ωB97X-D3(BJ) predicts that gaseous LaO(OH)⁺ (doublet, cation of: hydroxooxolanthanum) has a zero-point energy of 0.380 eV.

ωB97X-D3(BJ) gives gaseous CoBr(CO)2⁻ (doublet, anion of: bromodicarbonylcobalt) a zero-point energy of 0.432 eV, a lowest harmonic wavenumber of 46 cm-1 and a highest harmonic wavenumber of 2045 cm-1.

ωB97X-D3(BJ) predicts that gaseous GeCl2(NMe2)⁺ (singlet, cation of: dichloro(dimethylamido)germanium) has a zero-point energy of 2.366 eV.

ωB97X-D3(BJ) predicts that gaseous NiCl2(AsH3)⁻ (doublet, anion of: (arsine)dichloronickel) has a zero-point energy of 0.709 eV, a lowest harmonic wavenumber of 32 cm-1 and a highest harmonic wavenumber of 2259 cm-1.

ωB97X-D3(BJ) predicts that gaseous GeH3(NEt2)⁺ (doublet, cation of: (diethylamino)germane) has a zero-point energy of 4.443 eV.

ωB97X-D3(BJ) predicts that gaseous SnMe3(dmae)⁻ (doublet, anion of: (2-dimethylaminoethoxo)trimethyltin) (remark: the ion is at best metastable) has a zero-point energy of 6.760 eV.

ωB97X-D3(BJ) gives gaseous SnMe3(OSiMe3)⁺ (doublet, cation of: trimethyl(trimethylsiloxo)tin) a zero-point energy of 6.055 eV.

ωB97X-D3(BJ) gives gaseous SnF4⁻ (doublet, anion of: tin tetrafluoride) a zero-point energy of 0.175 eV, a lowest harmonic wavenumber of 87 cm-1 and a highest harmonic wavenumber of 566 cm-1.

ωB97X-D3(BJ) predicts that gaseous OPh (name: phenoxyl radical) has a zero-point energy of 2.508 eV.

ωB97X-D3(BJ) gives gaseous GeFI3 (name: fluorotriiodogermane) a zero-point energy of 0.131 eV, a lowest harmonic wavenumber of 64 cm-1 and a highest harmonic wavenumber of 715 cm-1.

ωB97X-D3(BJ) gives gaseous GaFI2⁺ (doublet, cation of: fluorodiiodogallium) a zero-point energy of 0.098 eV.

ωB97X-D3(BJ) gives gaseous W(CF3)F5 (name: pentafluoro(trifluoromethyl)tungsten) a zero-point energy of 0.731 eV.

ωB97X-D3(BJ) gives gaseous WCl3Br2 (name: dibromotrichlorotungsten) a zero-point energy of 0.161 eV, a lowest harmonic wavenumber of 39 cm-1 and a highest harmonic wavenumber of 439 cm-1.

ωB97X-D3(BJ) predicts that gaseous SnCl4(PH3)⁻ (doublet, anion of: tetrachloro(phosphine)tin) has a zero-point energy of 0.807 eV.

ωB97X-D3(BJ) gives gaseous GeEt2Cl2⁺ (doublet, cation of: dichlorodiethylgermane) a zero-point energy of 3.604 eV.

ωB97X-D3(BJ) predicts that gaseous MgH(NHMe)⁻ (doublet, anion of: hydrido(methylamido)magnesium) has a zero-point energy of 1.541 eV, a lowest harmonic wavenumber of 134 cm-1 and a highest harmonic wavenumber of 3573 cm-1.

ωB97X-D3(BJ) predicts that gaseous Se(OH)2⁻ (doublet, anion of: dihydroxoselenium) has a zero-point energy of 0.686 eV, a lowest harmonic wavenumber of 116 cm-1 and a highest harmonic wavenumber of 3865 cm-1.

ωB97X-D3(BJ) gives gaseous HfCl3(StBu) (name: (tert-butanethiolato)trichlorohafnium) a zero-point energy of 3.492 eV.

ωB97X-D3(BJ) gives gaseous InCpCl2⁺ (doublet, rearranged, cation of: dichloro(cyclopentadienyl)indium) a zero-point energy of 2.311 eV.

ωB97X-D3(BJ) predicts that gaseous SeI (name: selenium monoiodide) has a zero-point energy of 0.018 eV and a harmonic wavenumber of 294 cm-1.

ωB97X-D3(BJ) predicts that gaseous W(CO)(PH3) (name: carbonyl(phosphine)tungsten) has a zero-point energy of 0.979 eV, a lowest harmonic wavenumber of 75 cm-1 and a highest harmonic wavenumber of 2440 cm-1.

ωB97X-D3(BJ) gives gaseous LuH (name: lutetium monohydride) a zero-point energy of 0.094 eV and a harmonic wavenumber of 1523 cm-1.

ωB97X-D3(BJ) gives gaseous PbH⁻ (triplet, anion of: lead monohydride) a zero-point energy of 0.090 eV and a harmonic wavenumber of 1444 cm-1.

ωB97X-D3(BJ) gives gaseous (CF3)2CHOH (name: hexafluoroisopropanol) a zero-point energy of 1.716 eV.

ωB97X-D3(BJ) gives gaseous Hf(tBu)(OMe)3⁺ (doublet, cation of: (tert-butyl)trimethoxohafnium) a zero-point energy of 6.652 eV.

ωB97X-D3(BJ) predicts that gaseous ZrF2Cl2⁺ (doublet, cation of: dichlorodifluorozirconium) has a zero-point energy of 0.177 eV, a lowest harmonic wavenumber of 86 cm-1 and a highest harmonic wavenumber of 758 cm-1.

ωB97X-D3(BJ) gives gaseous Ru(CO)(CNMe)⁺ (doublet, cation of: carbonyl(methyl isocyanide)ruthenium) a zero-point energy of 1.543 eV.

ωB97X-D3(BJ) predicts that gaseous SiFCl2Br⁻ (doublet, anion of: bromodichlorofluorosilane) has a zero-point energy of 0.173 eV, a lowest harmonic wavenumber of 83 cm-1 and a highest harmonic wavenumber of 822 cm-1.

ωB97X-D3(BJ) gives gaseous RuCpH⁻ (doublet, anion of: (cyclopentadienyl)hydridoruthenium) (remark: a ground state's spin is unsure) a zero-point energy of 2.431 eV.

ωB97X-D3(BJ) predicts that gaseous In(PH3)⁻ (triplet, anion of: (phosphine)indium) has a zero-point energy of 0.670 eV, a lowest harmonic wavenumber of 137 cm-1 and a highest harmonic wavenumber of 2367 cm-1.

ωB97X-D3(BJ) gives gaseous SiF(SH) (name: fluoro(sulfanyl)silicon) a zero-point energy of 0.340 eV.

ωB97X-D3(BJ) predicts that gaseous ZnCl2(NCMe)⁻ (doublet, in loosely held pieces, anion of: (acetonitrile)dichlorozinc) has a zero-point energy of 1.307 eV.